{"compound": "indium gallium antimonide InGaSb2", "space_group": "Cm, #8", "system": "R3m order", "method": "PBE+D3", "remark": "doubtful: it includes the strain energy of another functional's geometry", "energy relative to the P1 ordering [meV per atom]": 8.326}